crystal; symmetry; case; functional; remark; result
monoclinic WCaSr2O6; -; S dopant on an O site (site 1 of 3), 1 of 24 replaced; BLYP; doubtful: it includes the strain energy of another functional's geometry; substitution energy E_sub 3.76 eV
Y4SbBi3; P2/c; Se dopant on a Bi site (site 3 of 3), 1 of 12 replaced; GGA-PBEsol; doubtful; density of states within about 0.4 eV of the Fermi energy 0.201 states/eV per atom
Y5Bi4Se (yttrium bismuth selenide); I4/m; neutral Y-site vacancy (next to 5 Bi and 1 Se), 30-atom supercell; GGA-PBEsol; -; density of states within about 0.4 eV of the Fermi energy 0.255 states/eV per atom
K2ScBiTe4 (potassium scandium bismuth telluride); P2/m; Sn dopant on a Bi site, 1 of 4 replaced; GGA-PBEsol; doubtful; "total spin moment m_s of the cell 0.435 Bohr magnetons; maximum spin magnetic moment on a single atom 0.060 Bohr magnetons"
Zr2PdNi3Al2; P3m1; neutral Ni-on-Al antisite (next to 6 Ni), 32-atom cell; HSE; -; density of states within about 0.4 eV of the Fermi energy 0.469 states/eV per atom
BeCdHgTe3 (beryllium cadmium mercury telluride); Cm; (010) face, slab thickness = 10.9 Å; WC; doubtful: it includes the strain energy of another functional's geometry; E_surf 0.24 J m⁻²
Co3Cu3S8 (cobalt copper sulfide); R-3m; -; SOGGA; -; density of states within about 0.4 eV of the Fermi energy 0.613 states/eV per atom
InGa2P3 (indium gallium phosphide); P3m1; neutral interstitial H, 36-atom supercell; r²SCAN; doubtful; "total spin moment m_s of the cell 0.251 Bohr magnetons; maximum spin magnetic moment on a single atom 0.044 Bohr magnetons"
RuPt5Pd4; P4/mmm; -; N12; -; density of states within about 0.2 eV of the Fermi energy 1.663 states/eV per atom
Ba-Pd-Cu-Zn compound Ba4PdCuZn2; P-6m2; Au dopant on a Pd site, 1 of 4 replaced; rev-vdW-DF2; -; density of states within about 0.4 eV of the Fermi energy 0.818 states/eV per atom
Be4B (tetraberyllium boride); P4/nmm; Zn dopant on a Be site (11-fold site), doped with 12.5% zinc; GGA-PBEsol; -; density of states within about 0.4 eV of the Fermi energy 0.103 states/eV per atom
FeRh2S4 (iron rhodium sulfide); I41/amd; neutral Rh-site vacancy, vs. pure elements, 28 atoms/cell; r²SCAN; -; E_f 1.74 eV
TiRhPtZn; I-4m2; (100) surface, 10.0 Å film; r2SCAN+SOC; -; E_surf 2.37 J m⁻²
ordered Sc0.75Al0.25N(010); Pmmn; slab thickness = 11.1 Å; GGA-PBEsol; -; ionization potential 3.81 eV
Ti-Pt compound Ti2Pt; -; (100)-oriented slab, roughly 8 Å in thickness, outermost Pt sites occupied by Ag; GGA-PBEsol; -; density of states within about 0.2 eV of the Fermi energy 1.278 states/eV per atom
YCo4Sn2Ge4 (yttrium cobalt tin germanide); I-42m; -; LDA; doubtful: it includes the strain energy of another functional's geometry; E_form -0.46 eV per atom
BeO (beryllia); P42/mnm; Rh dopant on a Be site, 1 of 16 replaced; PBEsol+DMFT; -; "highest long-lived on-site d-electron moment in the paramagnetic (PM) phase 2.582 Bohr magnetons; maximum instantaneous local moment of a d shell 2.650 Bohr magnetons"
Ag-Al-Sn compound Ag9Al2Sn; P4/mmm; Ni dopant on an Al site, 1 of 4 replaced; GGA-PBEsol; -; density of states within about 0.4 eV of the Fermi energy 0.357 states/eV per atom
Cu2InFeSe4 (copper indium iron selenide); I-42m; (100) face, slab thickness = 11.3 Å; HSE; -; calculated band gap E_g 0.00 eV
MnNiP; P4/nmm; (100) surface, 8.4 Å film; HSE; doubtful: it includes the strain energy of another functional's geometry; E_surf 1.33 J m⁻²
KFeCl4 (potassium tetrachloroferrate(III)); P21/c; (001) face, slab thickness = 9.7 Å; r²SCAN; -; maximum spin magnetic moment on a single atom 3.900 Bohr magnetons
Pb2SrTe2Se; C2; -; GLLB-SC; -; m_e* 0.23 m0
ordered In0.125Ga0.625Al0.25N; C222; neutral Ga-site vacancy (site 2 of 3), vs. pure elements, 32 atoms/cell; r²SCAN; -; E_f 7.25 eV
Sc-Hf-Ir compound Sc2Hf2Ir3; R-3m; -; LDA; -; density of states within about 0.4 eV of the Fermi energy 0.414 states/eV per atom